r2SCAN meta-GGA gives an O interstitial defect (O<sub>i</sub>) in beta-Si<sub>3</sub>N<sub>4</sub> (charge 0, Cs symmetry, atom: the defect's O, with 1 N and 1 Si as neighbours) a valence angle ∠(N–O–Si) of 68 degrees.